Zr2Mo2Si (zirconium molybdenum silicide) (P-1, No. 2); DFT-r2SCAN; ΔEf -0.4 eV/atom
intermetallic Fr2RaSrBi2 (P-4m2, No. 115); r2SCAN+rVV10; ΔEf -0.8 eV/atom
Cu5Al3Cr2O10 (copper aluminum chromium oxide) (C2/m, No. 12); r2SCAN+U; magnetic moment 0.0 μB per atom
TiIn2Ge (titanium indium germanide) (P21/c, No. 14); DFT-r2SCAN; calculated density 6.74 g/cm^3; cohesive energy 3.64 eV/atom; N(EF) 0.45 per eV per atom